First-principles data

bare NiSi (010) substrate (Pnma axes, b < a, c), surface Ni atom (bonded to 5 Si, and to Cl of the adsorbate; level with the adsorbate-free surface's top heavy atom) beside intact adsorbed MoCl5, coverage 0.89 per nm²
functional: r²SCAN+rVV10
remark: the thin slab distorts; the surface is metastable, as it has a lower form; partly dissociated, with a bond stretched by over 18%; at best metastable, as a reacted form is lower
shortest Ni–Si bond: 2.28 angstrom
d_max(Ni–Si): 2.54 angstrom
nickel–chlorine bond distance to the adsorbate: 2.61 angstrom